According to PET-MAD-S 1.6 (machine-learned potential), Zr2Rb2KCsF12 in P3m1 has a volume per atom of 17.5 Å³ per atom.

At the GGA-PBEsol level, Pb4Ag in Ccce shows a volume per atom of 28.1 Å³ per atom.